Computed values

- W segregated at the Σ5 (210)[001] symmetric tilt grain boundary in bcc Mo, 1 solute atom per 0.89 nm²: DFT-PBEsol (remark: the same calculation in r2SCAN missed its lab check) segregation energy from a substitutional site in bulk Mo (negative if bound) (most stable site) -0.01 eV